First-principles data

* PaBe₄N₄ in I4₁/amd, tetragonal: HSE06 computed electronic band gap 0.57 eV
* RbHf4N5 in R-3m: PBEsol atomic volume 13.0 Å3/atom
* Ta₇PdLa₈O₃₁F in P1, triclinic: r2SCANh atomic volume 13.6 Å3/atom
* NbCu₃O₄ in I23, cubic: r2SCAN+U heat of formation -1.54 eV per atom
* (0001)-oriented Ag₂CuPt₃ surface in P3̄m1, trigonal: r2SCAN+rVV10 surface energy 1.57 J m-2
* (010)-oriented Ga₂PtLa surface in Cmcm, orthorhombic: r2SCAN surface energy 0.97 J m-2
* BaPd in Cmcm: r2SCAN atomic volume 30.6 Å3/atom
* (114)-oriented Pt₉Co₄Fe₂Cr surface in P4/mmm, tetragonal: r2SCAN adsorption energy of intact H₂O (r²SCAN) -0.91 eV
* Al4GeSe2 in R-3m: r2SCAN heat of formation -0.38 eV per atom
* Cs17Pr18AuS36 in Amm2: HSEsol (remark: 4f levels left out) computed electronic band gap 2.96 eV
* Ba₄AsTe₂Br in Cmmm, orthorhombic, neutral vacant Br site: r2SCAN+rVV10 M_tot(with vacancy) − M_tot(pristine) 1 μB
* TlAgUS3 in Cmcm: r2SCAN+rVV10 atomic volume 24.4 Å3/atom
* Ni2InSb in P-6m2, (11-22) surface: r2SCAN (remark: on (11−22), next to Ni) H₂ dissociation barrier starting from the gas-phase molecule at the r2SCAN level 0.04 eV, H₂ dissociation barrier relative to the adsorbed molecule at the r2SCAN level 0.17 eV, energy of the H₂ dissociation transition state with the r2SCAN functional -0.19 eV, DFT-r2SCAN energy of side-by-side H₂ dissociation products -0.19 eV
* VSn₂La₁₂NaO₂₄ in P1, triclinic: r2SCAN density 5.91 g cm⁻³, ΔE vs. competing phases 61 meV atom⁻¹, cohesive energy 6.47 eV per atom
* Mg₃AsN in P6₃/mmc, hexagonal: HSE06 computed electronic band gap 0.35 eV
* LiN₄ in I4₁/amd, tetragonal: r2SCAN+rVV10 magnetic moment per atom 0.00 μB per atom
* CrLaSi₂ in Cmcm, orthorhombic: r2SCAN shear modulus μ 64 GPa, Young's modulus E 154 GPa
* (001)-oriented AlCo₂Nd surface in Pmma, orthorhombic: RPBE E_ad of H using RPBE -0.47 eV, E_ad of N using RPBE -0.73 eV, hydrogen adsorption energy minus nitrogen adsorption energy calculated with the RPBE functional 0.26 eV
* CoZnSe₂ in I4̄2d, tetragonal: r2SCAN+rVV10 atomic volume 21.7 Å3/atom
* (101)-oriented CuSrLiGeSe₄ surface in I4̄, tetragonal: r2SCAN surface energy 0.46 J m-2
* Zr2N in P42/mnm, (101) surface: r2SCAN surface energy 2.31 J m-2
* In₁₅AgBa₂₄P₃₂ in P1, triclinic, spin-unpolarized: HSEsol atomic volume 29.1 Å3/atom
* CdBi₂S₄ in Fd3̄m, cubic: DD-RSH-CAM with spin-orbit coupling offset of the lowest direct gap above the band gap calculated with DD-RSH-CAM 0.70 eV
* Pt₃W in C2/m, monoclinic: r2SCAN heat of formation -0.28 eV per atom
* UHgO₄ in R3̄m, rhombohedral: r2SCAN atomic volume 13.1 Å3/atom
* (0001)-oriented HgAs₂ surface in P3̄m1, trigonal: RPBE E_ad of H using RPBE 1.41 eV
* (113)-oriented Al₂GaMg surface in P4/mmm, tetragonal: r2SCAN surface energy 0.78 J m-2
* (100)-oriented TaSeS surface in Pnma, orthorhombic: r2SCAN+rVV10 WF 5.80 eV
* SnCuLa₃S₇ in P6₃, hexagonal: r2SCAN heat of formation -1.80 eV per atom
* Li2CaRuSi in P4/nmm: r2SCAN bulk modulus 36 GPa
* Ir₂Ba₇O₁₃ in P1, triclinic: HSE06 computed direct band gap 1.94 eV
* AlCo₇ in Fm3̄m, cubic: r2SCAN magnetic moment per atom 1.46 μB per atom